Within r²SCAN, tetragonal DyPt2Ge2 (#129) is found to have a mass density of 12.64 g/cm3, a decomposition energy ΔEd (compound minus competing phases) of 17 meV per atom and a DOS at the Fermi level of 0.51 per eV per atom.
monoclinic Ac8(AsO3)7(AsO4) (#6) was studied in r²SCAN, where its mass density equals 7.49 g/cm3 and its decomposition energy ΔEd (compound minus competing phases) equals 24 meV per atom.